Calculated properties

## Mg2Ga (space group P-62m)
r2SCAN+rVV10 results
remark: doubtful: it includes the strain energy of another functional's geometry
ΔE (vs. P6̄2c phase): -3.74 meV per atom